Cl3 In1 Pb1 in Pnma | r²SCAN+rVV10 | volume: 30 Å³ per atom
Ag2 K1 Na1 O8 Si2 Zn2(011) surface in P1 | r2SCAN | surface energy: 0.7 J/m²
C1 O3 Ra1 in Pbcm | r²SCAN+rVV10 | density: 5.84 g/cm³ | energy above competing phases: 23 meV/atom | cohesive energy: 5.96 eV/atom
Ge6 Lu2 Ni1 in C2/m | r2SCAN | energy of formation: -0.5 eV per atom
Hf1 O4 Zr1 in P21/c | HSE06 | computed band gap: 5.6 eV
Pt7 Sn3 in C2/m | r2SCAN | volume: 17 Å³ per atom
alpha-Ga2O3, gap: G0W0 | the Bethe-Salpeter equation (on r²SCAN's bands, from G0W0's gap) | computed photon energy of the first bright exciton (counted from G0W0's gap): 5.25 eV
Br4 Li2 Mg1 in Fmmm | r²SCAN+rVV10 | density: 3.70 g/cm³ | energy above competing phases: 18 meV/atom | cohesive energy: 3.28 eV/atom
beta-SrCN2 in R-3m | the study of doping limits (r²SCAN, against HSE06's band edges) | p-type doping limit above the valence-band top: 1.22 eV | n-type doping limit below the conduction-band bottom: -0.56 eV
antiperovskite Ba3SnO in Pm-3m | r²SCAN+rVV10 | shear modulus: 29 GPa | Young's modulus: 71 GPa
monoclinic ZnMoO4 | r²SCAN+U+rVV10 | computed least direct gap: 2.62 eV [experiment: band gap = 3.22 eV (wolframite)]
Cd6 S4 Se4 Sn1(001) surface in P-42m | r²SCAN+rVV10 | surface energy: 0.6 J/m²